First-principles data

According to r2SCAN+D3(BJ), Ag2ScInS4 (space group I-4) (shear strain of +3.6% between the [001] and [100] directions) has a calculated direct band gap of 2.029 eV.
At the Stillinger-Weber (force field) level, Cd5SSe4 (space group R3m) shows a volume per atom of 27.1 Å³ per atom.
At the DFT-r2SCAN level, KAsF6 (space group R-3) (-3% uniaxial strain along [0001]) shows an average transverse strain of 0.493 %.
At the PET-MAD-S 1.6 (machine-learned potential) level, Rb2NaRhBr6 (space group P-3m1) shows a volume per atom of 32.8 Å³ per atom.